First-principles data

crystal & symmetry & system & method & remark & Seebeck coefficient at 900 K and a carrier concentration of 1e+18 cm⁻³ [μV K⁻¹] & Seebeck coefficient at 900 K and a carrier concentration of 1e+19 cm⁻³ [μV K⁻¹] & Seebeck coefficient at 900 K and a carrier concentration of 1e+20 cm⁻³ [μV K⁻¹] & Seebeck coefficient at 900 K and a carrier concentration of 1e+21 cm⁻³ [μV K⁻¹] \\
\hline
SrAl2H2 & P-3m1 & electrons & r²SCAN + SOC & The undoped crystal's own electrons and holes change the coefficient by 10 μV/K or more up to 10²⁰ per cm³ at 300 K, up to 10²⁰ at 600 K and up to 10²¹ at 900 K, and the second set's often at heavier doping and lower temperature too. Those values hang on the overlap, and on giving electrons and holes the same relaxation time. r2SCAN can close a real gap. HSE06 gives these bands no gap & -32 & -33 & -42 & -57 \\
LaGaTeO6 & P-31c & holes & r²SCAN + SOC & - & 866 & 668 & 470 & 272 \\
CaAl2Si2-type BaMg2As2 & P-3m1 & holes & r²SCAN + SOC & - & 682 & 487 & 296 & 142 \\
Cs$_{3}$SiF$_{7}$ & P4/mbm, No. 127 & hole-type charge carriers & HSE06 + SOC & - & 852 & 653 & 455 & 254 \\
Y$_{6}$PdBr$_{10}$ & P$\bar{1}$, No. 2 & hole-type charge carriers & r²SCAN + SOC & The undoped crystal's own electrons and holes change the coefficient by 10 μV/K or more up to 10¹⁹ per cm³ at 600 K and up to 10²⁰ at 900 K, and the second set's often at heavier doping and lower temperature too. Those values, of which some even have their sign reversed, hang on the gap, and on giving electrons and holes the same relaxation time. r2SCAN usually makes a gap too narrow. HSE06 gives these bands a gap of 0.72 eV & -213 & -150 & 213 & 114 \\
YbMgNiH$_{4}$ & P2$_{1}$3, No. 198 & n-type carriers & r²SCAN + SOC & The undoped crystal's own electrons and holes change the coefficient by 10 μV/K or more up to 10¹⁸ per cm³ at 300 K, up to 10²⁰ at 600 K and up to 10²¹ at 900 K, and the second set's often at heavier doping and lower temperature too. Those values hang on the gap, and on giving electrons and holes the same relaxation time. r2SCAN usually makes a gap too narrow. HSE06 gives these bands a gap of 1.86 eV & -235 & -235 & -231 & -189 \\
LiCaGaF6 & P-31c & holes & r²SCAN + SOC & The holes are so heavy that they may hop rather than move in bands, which the calculation assumes & 987 & 788 & 590 & 392 \\
Zn$_{2}$Sn$_{2}$SbAs$_{3}$ & C2, No. 5 & hole-type charge carriers & r²SCAN + SOC & The undoped crystal's own electrons and holes change the coefficient by 10 μV/K or more up to 10¹⁸ per cm³ at 300 K, up to 10¹⁹ at 600 K and up to 10¹⁹ at 900 K, and the second set's often at heavier doping and lower temperature too. Those values, of which some even have their sign reversed, hang on the gap, and on giving electrons and holes the same relaxation time. r2SCAN usually makes a gap too narrow. HSE06 gives these bands a gap of 0.46 eV & -73 & 137 & 210 & 95 \\